First-principles data

## Ti3MoAl2 in P-3m1
r2SCAN results
average formation energy E_f for a vacancy set: 2.24 eV

## NiSiO3 in P2_1/c
r2SCAN results
maximum local moment m_max: 1.67 Bohr magnetons
spontaneous magnetization: 0.00 T
min(E_non-FM) − E_FM: -3 meV per magnetic atom

## ThCuAsO in P4/nmm
HSE06 results
calculated VBM–CBM gap: 0.00 eV

## Ag2PbMgS4 in I-4
HSE06 results
calculated minimum direct band gap: 0.93 eV
calculated band gap with SOC: 0.95 eV

## MnCoAs2 (10-10) surface in P-3m1, slab: large
RPBE results
RPBE-calculated hydrogen adsorption energy ΔE_H*: -0.21 eV
RPBE-calculated sulfur adsorption energy ΔE_S*: -0.43 eV
RPBE adsorption energy difference E_ads(H) − E_ads(S): 0.22 eV

## GaGeO2(AsO4) in C2
r2SCAN+rVV10 results
conduction-band density of states effective mass: 0.45 mₑ
density of states effective mass of holes m_dh: 16.79 mₑ
minimum interband spacing to the next-higher band over near-edge electron states: 1.85 eV
lightest principal electron mass: 0.39 mₑ
maximum directional electron effective mass: 0.53 mₑ
energy separation between the CBM and the opposite-spin conduction band edge: 0.00 eV

## CsC7Bi3 in Pc
r2SCAN+rVV10 results
B_0: 53 GPa

## AlSiS3 in C2/m
HSE06 results
calculated VBM–CBM gap: 3.24 eV